Computed values

formula; space group; system; functional; remark; result
the gas-phase dissociative electron attachment e⁻ + CHF=CH → CHF + CH⁻; -; parent molecule: 2-fluorovinyl radical; CCSD(T)//ωB97X-D3(BJ); not checked against measurements; thermochemical threshold energy at 0 K 5.08 eV
InGaZnO4 in a low-density amorphous state at 4.75 g/cm³; -; "Zn atom (neighbours O at 1.91, 1.92 and 1.95 Å; H at 1.77 Å; nearest metal Zn at 2.90 Å; 1.69 Å from the defect) at an O vacancy holding one H (charge -1; as H on metal; the missing O was bonded to 1 In and 3 Zn; nearest metals Zn at 1.7 Å, In at 2.0 Å, Zn at 2.3 Å, Zn at 3.1 Å and Zn at 3.2 Å)"; r2SCAN; "not checked against measurements; a learned potential made the glass; it may ionize in a larger cell; metals trap two of the electrons, and in HSE06 such forms are almost never as stable as charge +1; without the cell's charged background, about 0.2 eV higher per unit of positive charge; with the core hole its sign may differ"; "initial-state Zn 1s binding-energy shift (relative to its element's mean in the defect-free film) 0.51 eV; initial-state Zn 1s binding-energy shift (relative to the same atom without the defect) 0.91 eV"
hydroxylated monoclinic HfO2(-111), with 2.3 terminal OH and 2.3 bridging OH per nm²; -; "surface Hf atom (bonded to 6 O, and to Cl of the adsorbate; 1.6 Å below the adsorbate-free surface's top heavy atom; one of 2 alike) beside the adsorbed product of the step O-H* + TaCl5 → O-TaCl4* + HCl, coverage 0.76 per nm²"; HSE06 ΔSCF on r2SCAN+rVV10 geometries; "its lab check passed, but had no case like this; the product may have lower forms; less sure for a transition metal in a compound"; core-level Hf 4f7/2 binding-energy shift (relative to the substrate's own line) 0.25 eV
ScAgSn; P-62m; r2SCAN structure; r2SCAN + SOC + Boltzmann transport with a constant mean free path; not checked against measurements; "transverse orbital magnetoresistance Δρ/ρ (averaged over three axes, with field times mean free path at 100 T nm) 1.4 %; transverse orbital magnetoresistance Δρ/ρ (averaged over three axes, with field times mean free path at 1000 T nm) 69 %; longitudinal orbital magnetoresistance Δρ/ρ (averaged over three axes, with field times mean free path at 100 T nm) 0.45 %; longitudinal orbital magnetoresistance Δρ/ρ (averaged over three axes, with field times mean free path at 1000 T nm) 12 %"
oxidative attack of peracetic acid on the Ge–Si bond of Ge(GeH3)(SiH3)(OH)–SiH3 (a cluster mimicking SiGe) in aqueous medium; -; 3 additional explicit water molecules, 1 M etchant, stepwise oxidation; PBE0-D3(BJ)/SMD//B3LYP-D4; "this method missed its lab check; the change with temperature is unreliable; ωB97M-V's barriers for Ge and SiGe are far above those from measured etch rates"; log10 of the Eyring rate per bond in s⁻¹ (80 °C, 1 mol/L of etchant) -0.4
elementary step NH3* + F* → NH2* + HF* on Al/Ni-terminated NiAl(110); -; -; r2SCAN+rVV10//rev-vdW-DF2; not checked against measurements; reaction energy (each species adsorbed separately) 1.25 eV
bond-breaking step C2H4* → CH2CH* + hydrogen adatom on iridium (111) with a preadsorbed CH3C density of 3.9 nm⁻²; -; 1.03 nm² of surface per periodic cell; harmonic transition-state theory on optB88-vdW//rev-vdW-DF2; "the same calculation in rev-vdW-DF2 missed its lab check on clean surfaces' barriers; any barrier to entering the layer is left out"; log10 of the reaction probability per collision from the gas (300 °C, if the layer doesn't block it) -0.1
β-ZrF4(-111) surface; -; reaction Zr(Me2amd)* + 3 F* → Zr vacancy + ZrF3(Me2amd)(g) (Me2amd = N,N'-dimethylacetamidinate) at a top Zr atom (originally bonded to 6 F), simulation cell with a 1.80 nm² cross-section parallel to the surface; RPBE//r2SCAN+rVV10; not checked against measurements; desorption energy of the etch product 0.46 eV
reaction Ru(Me-amd)2* + H* → Ru(Me-amd)* + HMe-amd* on Ru(0001); -; HMe-amd: N,N'-dimethylacetamidine, Me-amd: N,N'-dimethylacetamidinate; r2SCAN+rVV10//rev-vdW-DF2; this method puts whole depositions too far uphill; reaction energy (each species adsorbed separately) 0.44 eV
ZrF4 bulk; C2/c; etch reaction ZrF4(s) + 3 HBr(g) → ZrFBr3(g) + 3 HF(g); HSE06-D3(BJ)//r2SCAN+rVV10; only r2SCAN+rVV10 has a lab check's verdict; overall reaction energy per atom removed 2.62 eV
1,2,4-triazole adsorbed on bare Cu(111); -; non-dissociative adsorption, θ = 1.14 nm⁻²; r2SCAN+rVV10; this method missed its lab check; adsorption energy (negative if bound) -0.95 eV
the Ni vacancy on Si-terminated MnP-type NiSi(011); -; ideal cut, lowest-energy termination; r2SCAN + transition-state theory with r2SCAN vibrations; "this method missed its lab check on pure metals' adatoms; a lower path may exist; may not be converged with the cell's size"; "log10 of the defect's own diffusion coefficient in cm²/s at 300 °C (across [100]) -12.1; log10 of the surface mass-transport diffusivity δD in cm³/s at 100 °C (across [100], stoichiometric crystal) -34.7; log10 of the surface mass-transport diffusivity δD in cm³/s at 300 °C (across [100], stoichiometric crystal) -25.7; log10 of the surface mass-transport diffusivity δD in cm³/s at 400 °C (across [100], stoichiometric crystal) -23.2"
gaseous CHFI2; -; name: fluorodiiodomethane; CCSD(T)//ωB97X-D3(BJ); -; vertical ionization energy 9.47 eV
zinc blende Si0.5Ge0.5; -; missing silicon atom paired with boron on the silicon site, alloy with ordered site occupancies, energetically preferred defect structure taken separately for each charge; r2SCAN; "the spin is unsure; not checked against measurements"; "relaxation volume (charge -1, Fermi level at the valence band top) -25.0 Å³; relaxation volume (charge -1, Fermi level at the conduction band bottom) -22.2 Å³; slope of the formation energy with tensile biaxial strain in the (001) plane (charge -1, Fermi level at the valence band top, minimum over orientations) 152 meV/%; slope of the formation energy with tensile biaxial strain in the (001) plane (charge -1, Fermi level at the valence band top, maximum over orientations) 181 meV/%; slope of the formation energy with tensile strain under uniaxial stress along [110] (charge -1, Fermi level at the valence band top, minimum over orientations) 73 meV/%; slope of the formation energy with tensile strain under uniaxial stress along [110] (charge -1, Fermi level at the valence band top, maximum over orientations) 94 meV/%"
electron-attachment-induced cleavage of vapor-phase RuHCl into neutral RuCl and the atomic hydrogen anion; -; -; CCSD(T)//ωB97X-D3(BJ); "not checked against measurements; a ground state's spin is unsure"; thermochemical threshold energy at 0 K 1.80 eV
gaseous BH2(NHMe); -; name: (methylamino)borane; ωB97M-V//ωB97X-D3(BJ); -; "N 2p share of the orbital emptied by vertical ionization 66 %; B 2p share of the orbital emptied by vertical ionization 14 %; H 1s share of the orbital emptied by vertical ionization 12 %; C 2p share of the orbital emptied by vertical ionization 6 %; root-mean-square radius of the orbital emptied by vertical ionization 1.4 Å"
HfO2 in the polar orthorhombic Pca2_1 structure with La replacing 3.12% and Gd replacing 3.12% of the cations, charge-balanced by vacancies on 1.56% of the O sites; -; zero external stress, single Hf30LaGdO63 SQS cell, concerted ferroelectric switching via tetragonal geometry; r2SCAN+rVV10; "the tetragonal structure is distorted; 4f levels left out"; "volume per cation site (at the transition state) 33.88 Å³; calculated band gap (at the transition state) 4.41 eV"
reaction [Cu(H2O)4]⁺ + C7H5O2⁻ ⇌ [Cu(C7H5O2)(H2O)2] + 2 H2O in aqueous solution; -; ligand, in any protonation state: benzoate; LC-ωPBE-D3(BJ)/SMD//B3LYP-D4 with no outer waters; "the same calculation in ωB97M-V/SMD missed its lab check; the method's mean absolute error on like measurements is 8.8 log units"; log10 of the binding constant at 25 °C 7.0
polar o-Hf0.5Zr0.5O2 with 6.25% of the cations replaced by Si; -; (001) thin film, in-plane biaxial strain -2%, one Hf15Zr15Si2O64 quasirandom supercell, homogeneous ferroelectric switching along the Pbcm path in which O²⁻ penetrates the cation planes; PBEsol; not checked against measurements; "switching barrier 162.3 meV per formula unit; energy of the reversed state relative to the start, with the dopants left in place 0.2 meV per formula unit; spontaneous polarization (half the charge switched along c) 78.3 μC/cm²"
the gas-phase dissociation BH2(SMe) → BH(SMe) + H; -; -; ωB97M-V//ωB97X-D3(BJ); not checked against measurements; bond dissociation energy at 0 K 4.45 eV
wurtzite gallium nitride; -; interstitial oxygen atom, charge 0, Cs symmetry, local vibrational mode: the 3rd highest of 3, in a phonon gap; PBEsol at r2SCAN's lattice; its lab check passed, but had no case like this; harmonic wavenumber 374 cm-1
organosilicate glass (SiCOH) with one methyl group to three Si (modelled as Si30C10O55H30); -; reaction Si-O + NH3 → Si-NH2 + H-O of one molecule with one Si-O bond, mean over 3 typical bonds; r2SCAN+rVV10; "barely checked against measurements; the glass is a bond-switching model; probably about 0.2 eV too low, to judge by coupled cluster on molecules"; "transition-state energy (relative to the free gas and the empty glass) 1.66 eV; activation barrier (from the molecule's lowest state beside the bond) 1.48 eV"
Rh(cyclo[CH2CH2CHCHCH2CHCHCH])Cp adsorbed on Rh(111); -; -; optB88-vdW//rev-vdW-DF2; "the same calculation in rev-vdW-DF2 missed its lab check; a bond is so stretched that an adsorbate may be little more than its pieces"; formation energy (against Rh(s), CH4(g) and H2(g)) 11.41 eV
dissociation of adsorbed SiH3I into adsorbed SiH3 and an adsorbed I atom on Si-terminated IrSi(011) (axes b < a < c); -; -; rev-vdW-DF2; "this method missed its lab check; the saddle has no imaginary mode on a rigid slab; it probably has a faster way to split; the saddle is mainly another motion than the bond's breaking"; "activation barrier from the adsorbed reactant 0.04 eV; energy of the transition state relative to the gas-phase reactant -0.54 eV"
Cu substituting for Si at the Σ5 (310)[001] symmetric tilt grain boundary in fluorite CoSi2; -; 1.12 solute atoms per nm²; RPBE; "not checked against measurements; a lower structure may exist"; segregation energy from the same sort of site in bulk CoSi2 (negative if bound) (most stable site) -1.04 eV
substitutional S at a top-layer Al site of the Al-terminated Al3Ta(110) surface; -; -; r2SCAN+rVV10 on rescaled rev-vdW-DF2 geometries; the same calculation in rev-vdW-DF2 missed its lab check on pure metals; "substitution energy (S taken from gaseous H2S minus H2, Al returned to solid Al) -0.14 eV; segregation energy (from the like site 5.3 Å deep, negative if this site is favored) -2.10 eV"
wurtzite aluminum nitride; P6_3mc, no. 186; boron on the aluminum site, charge +1, spin 1/2, about Cs symmetry, nucleus: Al with 4 N at 1.86 to 1.88 Å, 1.88 Å from the atom with the most spin, mean of 2 alike; HSE06; the sign means little, as η is near 1; "quadrupole coupling eQVzz/h of ²⁷Al -3.38 MHz; field-gradient asymmetry η 0.93"
gas-phase dissociation SiMe3(NMe2)⁺ → SiMe3 + NMe2⁺; -; -; ωB97M-V//ωB97X-D3(BJ); "not checked against measurements; a ground state's spin is unsure; the ion is taken intact, though it has a lower isomer"; dissociation energy at 0 K 5.43 eV
the gas-phase ion-pair formation e⁻ + MoCl4(OtBu) → MoCl4⁻ + OtBu⁺ (rearranged) + e⁻; -; -; r2SCAN-D4//ωB97X-D3(BJ); not checked against measurements; thermochemical threshold energy at 0 K 5.93 eV
anatase-phase TiO2 in which silicon replaces 1 of the titanium atoms in 16 formula units; -; at equilibrium lattice parameters; LDA; "the same calculation in r2SCAN+rVV10 missed its lab check; these methods wrongly put other TiO2 phases below rutile"; energy relative to the rutile phase -23.2 meV per formula unit
rhodium aluminide; Pm-3m, no. 221; interstitial hydrogen (H_i) diffusion; r2SCAN+rVV10 on rescaled r2SCAN geometries; not checked against measurements; "migration barrier for diffusion in three dimensions (without zero-point energy) 0.35 eV; migration barrier for diffusion in three dimensions (with zero-point energy from r2SCAN) 0.36 eV"
OH adsorbed on Si-terminated hexagonal MoSi2(10-11); -; -; r2SCAN+rVV10//rev-vdW-DF2; the same calculation in rev-vdW-DF2 missed its lab check; formation energy (against H2O(g) and H2(g)) -1.33 eV